Task: estimate the DFT-PBEsol result for orthorhombic ordered Sc₀.₇₅In₀.₂₅N (Cmmm).
Answer: ΔE relative to the C2/m ordered structure (42% unlike pairs) 3.059 meV/atom

Q: What does PET-OMAD-S (machine-learned potential) give for monoclinic ordered Hf₀.₇₅Zr₀.₂₅N (P2/m)?
A: The ΔE relative to the C2/m ordered structure (42% unlike pairs) is 1.558 meV/atom.

Task: estimate the PET-MAD-S 1.6 (machine-learned potential) result for monoclinic Ta₃WC₄ (C2/m) (C2/m-ordered, unlike-pair fraction 46%).
Answer: ΔE relative to the C2/m ordered structure (42% unlike pairs) 2.827 meV/atom